Computed values

With r²SCAN, we obtain for the (101) surface plane of Y-Mg-Cu compound Y5MgCu4 (P4/mmm, no. 123) (Cu termination above Y and Cu) a tensile surface stress averaged over directions of 0.6 N/m.
With r²SCAN, we obtain for the (10-10) surface plane of tungsten iron phosphide WFeP8 (P-31c, no. 163) (WP2 termination above 2 P) a tensile surface stress averaged over directions of -0.7 N/m.